Computed values

cubic Si4GeC3 (#215), -2% uniaxial strain along [111] | PBE | energy relative to the unstrained cell: 4.821 meV/atom | uniaxial stress, positive in tension: -6.175 GPa
tetragonal ordered Zr0.5Ti0.5O2 (#119), +0.5% uniaxial strain along [110] | rigid-ion Morse (force field) | energy relative to the unstrained cell: 0.193 meV/atom | uniaxial stress, positive in tension: 0.964 GPa